Q: What does r2SCAN with HSE06 band edges give for the interface between Pd₃W and amorphous zirconia (remark: a learned potential made the glass; doubtful)?
A: The p-type barrier height is 3.352 eV.

Task: estimate the r2SCAN with HSE06 band edges result for largely disordered Ba3Ca on amorphous HfO2 with 4.5 O/nm² between them (remark: a learned potential made the glass; doubtful).
Answer: p-type barrier height 4.726 eV

Task: estimate the r2SCAN with HSE06 band edges result for crystalline Nb on amorphous Al2O3 with 7 O/nm² between them (remark: a learned potential made the glass; doubtful).
Answer: p-type barrier height 3.904 eV

Task: estimate the r2SCAN with HSE06 band edges result for the interface between crystalline HfW and amorphous hafnium oxide, with 2 interfacial O atoms per nm² (remark: a learned potential made the glass; doubtful).
Answer: p-type barrier height 4.242 eV